Calculated properties

formula	space group	system	method	remark	result
clean Al(111) surface after addition of 10.9 O/nm²	-	recoil ejection of Al from the surface, θ = 0° kick along the outward normal to Al, anchored by 9 Al-Al and 3 Al-O bonds, 0.68 Å below the highest atom, 0.83 nm² cell, 0 K	r2SCAN	-	mean length of its Al-Al bonds to the surface (before the kick) 2.89 Å; mean length of its Al-O bonds to the surface (before the kick) 1.78 Å; Bader charge of the kicked Al (before the kick) 2.01 e; mean Bader charge of the Al bonded to it (before the kick) 0.95 e; mean Bader charge of the O bonded to it (before the kick) -1.71 e
first transition state in the aqueous cleavage of the Si-O bond of Si(OH)3-OH by water	-	no further explicit waters, etchant at 1 mol/L, associative path; at this point: Si-O forms	ωB97M-V/SMD//B3LYP-D4	-	Si-O Wiberg bond order (bond to the leaving group) 0.64; intrinsic atomic orbital charge on the central Si 1.90 e; intrinsic atomic orbital charge on the leaving O -0.95 e; Si-O Wiberg bond order (forming bond) 0.36
H diffusion along the coincidence interface of Ir(111) with two sheets of graphene	-	13:16 interface supercell, layers twisted by 13.9°, graphene lattice strained -0.5% and -0.5%	RPBE+D4	the same calculation in r2SCAN missed its lab check; an idealized interface	energy of the substitutional H above the most stable state of H there 1.83 eV; energy of the interstitial H above the most stable state of H there 0.00 eV
GeS₂ in the amorphous state	-	one HF molecule	transition-state theory on PBE0-D3(BJ) on r²SCAN+rVV10 geometries	not checked against measurements; a learned potential made the glass; uncertain by an order of magnitude or more; a real film may be far more permeable	log10 of the permeability in mol/(m s Pa) (dilute gas, 200 °C, median over 5 cells) -13.9; log10 of the permeability in mol/(m s Pa) (dilute gas, 400 °C, median over 5 cells) -14.1
Fd-3m diamond doped to a level of 1.4×10²¹/cm³ by replacing 0.781% of its C with Ga	-	neutral dopant in a -43m configuration, repeated periodically, cell clamped at the dopant-free r2SCAN lattice	r2SCAN	not checked against measurements	mean nearest-neighbor distance of Ga 1.784 Å; displacement of Ga from the lattice site 0.00 Å; magnetic moment per dopant 0.75 μB; mean nearest-neighbor distance of the replaced atom in the undoped host 1.541 Å
monoclinic hafnium oxide	-	Sn on the Hf site next to C on the O site, O sublattice position coordinated by 3 Hf atoms, mean separation 2.08 Å, total spin magnetization 1 μB (charge state +3), 0 μB (charge state +2)	r²SCAN + one-dimensional multiphonon theory with HSE06 coupling	it has rearranged away from the named sites; one charge is never the lowest (negative U); the host also self-traps holes; the repulsion is overstated; depends on where the coupling is taken; such values missed their lab check badly, and real capture can be far faster	direct multiphonon capture cross-section at 300 K (hole capture at charge +2) 3.5e-22 cm²
4H-silicon carbide	No. 186	Si antisite on the C site next to Ga on the Si site, 4H polytype, charge 0, Cs symmetry, local vibrational mode: the 2nd highest of 2, in a phonon gap	r2SCAN	its lab check passed, but had no case like this	harmonic wavenumber 663 cm-1; harmonic wavenumber (³⁰Si in place of ²⁸Si at the defect's Si) 653 cm-1; harmonic wavenumber (³⁰Si in place of ²⁸Si at a Si 2.15 Å from the defect's Si) 657 cm-1
Ta segregated at the Σ3 (112)[1-10] symmetric tilt grain boundary in fcc Ir	-	area per solute atom of 0.72 nm²	r2SCAN	only its sign was checked against measurements	Rice-Wang change in the work of separation per solute atom (negative if embrittling) (solute at its most stable site on either fracture surface) -0.40 eV; change in the work of separation per area (solute at its most stable site on either fracture surface) -0.09 J/m²
N₂H₄* → 2 NH₂* on F-precovered Ru(0001) (11.8 F/nm²)	-	A = 1.02 nm²	RPBE//rev-vdW-DF2	not checked against measurements	reaction energy (each species adsorbed separately) 0.63 eV
dissociation of adsorbed O₂ into 2 O adatoms on Rh(211) with CH₂CHCH₂ preadsorbed at 2.8 nm⁻²	-	A = 1.07 nm²	rev-vdW-DF2	this method missed its lab check on clean surfaces' barriers; the layer rearranges into a higher form than its reference, and a lower one may exist	reverse activation barrier from the separately adsorbed products 2.33 eV
the aqueous reaction HOOCCOOH + W(O)2(OH)(OW(O)2(OH)) → W(O)2(OH)(OC(O)(C(O)(OH))) + W(O)2(OH)2	-	undissociated molecules at 1 mol/L in pure water, no explicit solvent	LC-ωPBE-D3(BJ)/SMD//B3LYP-D4	checked against only a few measurements	Gibbs energy of reaction at 25 °C 35.2 kJ/mol
H at an interstitial site near the interface between the WSe₂ monolayer and its amorphous HfO₂ overlayer	-	interface 1, 0.3 Å deep in monolayer WSe₂, binds 1 O when in charge state +1 and 1 Hf when in charge state -1	HSE06+D3(BJ)	one site in one model; this method missed its lab check; includes rebonding	mass-weighted displacement ΔQ between the charge states (+1/-1) 10.0 amu^½ Å
third transition state in the aqueous cleavage of the Hf-O bond of Hf(OH)3-OTi(OH)3 (a cluster model of doped or mixed HfO2) by HCl	-	3 further explicit waters, etchant at 1 mol/L, its parts already together, a path on which the metal first binds the new group; at this point: Hf-O breaks	B3LYP-D4/C-PCM	-	Hf-O distance (bond to the leaving group) 2.804 Å; magnitude of the imaginary frequency 70 cm-1
Pca2₁ ZrO₂ with 6.25% Er on cation sites, compensated by vacancies on 1.56% of O sites	-	epitaxially strained to the (111) plane of the polar phase at 0% biaxial strain, in its own lowest-energy orientation, single Zr₃₀Er₂O₆₃ SQS	LDA	not checked against measurements	shortest edge of the pseudocubic cell 5.031 Å; middle edge of the pseudocubic cell 5.064 Å; longest edge of the pseudocubic cell 5.215 Å
tetragonal barium titanate	No. 99	Er on the Ba site	HSE06	the perfect host is probably unstable at 0 K; the host's gap is unsure; this method missed its lab check; 4f levels left out	transition level above valence band (+1/0) 3.34 eV; transition level below conduction band (+1/0) 0.01 eV
MgO	Fm-3m	Li on Mg's site next to N on O's site, charge -1, spin 1/2, about C4v symmetry, nucleus: O with 6 Mg at 2.09 to 2.15 Å, 2.97 Å from the atom with the most spin, mean of 4 alike	r²SCAN on HSE06 geometries	in a test radical the isotropic part was over 25% off the all-electron value	isotropic ¹⁷O hyperfine coupling a -5.38 MHz; axial ¹⁷O hyperfine coupling b (A∥ = a + 2b) -3.34 MHz
B out-diffusion at the Cu(110) surface	-	1.8 B atoms/nm², from the most stable subsurface site within 2.15 Å of the surface to the most stable surface site	r²SCAN+rVV10 + harmonic transition-state theory on rescaled rev-vdW-DF2 geometries and vibrations	not checked against measurements; a host atom moved far off its site; the saddle leads to a state with a displaced host atom	log10 of the rate constant in s⁻¹ (200 °C) 10.6; log10 of the rate constant in s⁻¹ (300 °C) 11.0; log10 of the rate constant in s⁻¹ (400 °C) 11.3
α-quartz SiO2(0001) with 9.7 geminal silanols per nm², after 6.3 exchanges per nm² of OH for Cl	-	one impact of a neutral 50 eV Ar atom, incident along the normal, on a line that passes 1.52 Å from Cl 0.7 Å above the top and 1.33 Å from O 2.2 Å below the top, slab at 0 K, at the moment of the greatest force on the projectile	r2SCAN	not checked against measurements; one trajectory, not a mean	potential energy (relative to the slab at rest and the projectile far away) 12.52 eV
Al₄Sb₃As	No. 215	Mn interstitial, ordered structure, atoms exchanged with the bulk elements	rev-vdW-DF2 with HSE06 band edges	a lower state may be missing; not checked against measurements	formation energy with Fermi level in mid gap 1.72 eV; most stable charge with Fermi level in mid gap 1 e
tantalum nitride	No. 187	diffusion of interstitial Ar, at rest Ar takes a site of N and pushes that atom out, fastest direction [001], 1 bar Ar, dilute limit, no compound formation	r²SCAN+rVV10 + harmonic transition-state theory on rescaled r²SCAN geometries and vibrations	not checked against measurements; the small cell strains the interstitial, raising its energy; a lower, broken-up form of the interstitial isn't counted; the small cell strains the saddle, raising its energy; a lower path may have been missed; reaching this path from the most stable site may cost more	log10 of the permeability in atoms/(m s) (100 °C) -251.1; log10 of the permeability in atoms/(m s) (400 °C) -132.5; log10 of the permeability in atoms/(m s) (800 °C) -77.5
amorphous InGaZnO_x (In/Ga/Zn molar ratio 3/2/1)	-	O atom (bonded to 4 In at 2.19 to 2.24 Å), quenched structure 7, no defects	r²SCAN with semicore states	such values missed their lab check; a learned potential made the glass	quadrupole coupling C_Q of ¹⁷O 2.35 MHz
tetragonal SrTiO3	I4/mcm	Os on Ti's site, net spin 2 μB at charge +2 and 3 μB at charge +1	r2SCAN	the carrier changes its orbital on the way; depends on the cell's size; may include a distortion of the host itself; such barriers missed their lab check, and real ones can be far lower	classical capture barrier from the configuration-coordinate curves (electron capture at charge +2) 0.15 eV; Marcus capture barrier (electron capture at charge +2) 0.16 eV; Marcus capture barrier (hole capture at charge +1) 0.00 eV
interstitial nitrogen just below the molybdenum (111) surface	-	5 N* per cell, areal density 9.7 nm⁻², weakest-binding one moved to its minimum-energy site in the first 2.15 Å under the surface, other N* staying adsorbed	rev-vdW-DF2	the layer reconstructs the surface, and other reconstructions may be lower; metastable, as a structure with one of the layer's atoms under the surface lies lower	largest displacement of a host atom (in the cell, from all its N atoms together) 1.33 Å; strain energy of the host lattice (in the cell, from all its N atoms together) 5.34 eV
gas-phase dissociative ionization e⁻ + WCl5(OSiMe3) → WCl5 + OSiMe3⁺ (rearranged) + 2 e⁻	-	-	ωB97M-V//ωB97X-D3(BJ)	not checked against measurements	thermochemical threshold energy at 0 K 9.31 eV